DFT results

| crystal | functional | remark | computed bandgap with tail states [eV] |
|---|---|---|---|
| non-crystalline Al₂₀.₇La₇.₄Ta₆.₆Si₂.₂O₆₃.₁ | HSE06 | a learned potential made the glass | 5.36 |
| non-crystalline Si₁₆.₅La₁₃.₂Al₇O₆₃.₃ | HSE06 | a learned potential made the glass | 5.68 |
| non-crystalline Si₂₁.₃Al₁₄.₅O₆₄.₃ | HSE06 | a learned potential made the glass | 5.57 |
| non-crystalline Ta₁₆Si₁₂.₄La₇.₁O₄₂.₆N₂₁.₉ | HSE06 | a learned potential made the glass | 3.54 |
| non-crystalline Al₁₅.₄Si₁₅Y₁₀.₁O₄₂.₃N₁₇.₃ | HSE06 | a learned potential made the glass | 4.22 |
| non-crystalline Si₁₇.₉Al₁₁.₃La₇.₃O₆₃.₆ | HSE06 | a learned potential made the glass | 5.69 |
| non-crystalline Al₁₅.₂Si₁₂.₆Y₉.₇O₆₂.₅ | HSE06 | a learned potential made the glass | 5.79 |
| non-crystalline Si₂₂.₇Al₁₅.₅O₄₈.₂N₁₃.₆ | HSE06 | a learned potential made the glass | 4.76 |
| non-crystalline Al₂₅.₄Mg₁₄.₄Ti₂.₅O₅₇.₆ | HSE06 | a learned potential made the glass | 4.79 |
| amorphous Si43Y36Mg21 oxide | HSE06 | a learned potential made the glass | 5.47 |
| amorphous Si45Al35La20 oxide | r2SCAN | a learned potential made the glass | 4.38 |
| non-crystalline Ta₁₄.₇Si₁₂.₈Y₉.₂O₃₈N₂₅.₃ | HSE06 | a learned potential made the glass | 3.60 |
| non-crystalline Mg₂₉.₃Si₁₆.₅O₃₇.₉N₁₆.₃ | r2SCAN | a learned potential made the glass | 2.89 |
| non-crystalline Si₁₄.₁Mg₁₁.₇Ta₉.₇Al₄.₈O₃₅.₈N₂₃.₈ | r2SCAN | a learned potential made the glass | 2.83 |
| non-crystalline Al₁₃.₄Sr₁₁.₉Ta₇.₆Si₅.₄O₆₁.₈ | r2SCAN | a learned potential made the glass | 4.28 |
| non-crystalline Al₁₆Y₁₄.₂La₆.₇Si₂.₆O₆₀.₅ | HSE06 | a learned potential made the glass | 5.17 |